Simulation summary

[r2SCAN+rVV10] ferroelectric t-PbTiO3(001) (P4mm) between (001)-oriented platinum plates with no voltage across them, 17 cation planes thick, ending in TiO2, fcc Pt strained to fit the film, abrupt single-domain model, with Al in place of all the outermost cations at its top interface, polarized toward the top interface, reached by spontaneous reversal from the opposite polarity, planes counted from the interface that the polarization points away from (remark: not checked against measurements): out-of-plane polar cation–anion displacement δ_z in cation plane 13 = 0.28 angstrom, out-of-plane polar cation–anion displacement δ_z in cation plane 14 = 0.36 angstrom, out-of-plane polar cation–anion displacement δ_z in cation plane 15 = 0.28 angstrom, out-of-plane polar cation–anion displacement δ_z in cation plane 16 = 0.35 angstrom, out-of-plane polar cation–anion displacement δ_z in cation plane 17 = 0.05 angstrom